Calculated properties

With PET-OMat-S (machine-learned potential), we obtain for SrBiF6 [R-3m] (at 8 GPa) an average volume per atom of 14.0 Å³ per atom. With HSE06, we obtain for Cu2Ga2Sn [P-3m1] a calculated band gap Eg of 0.00 eV.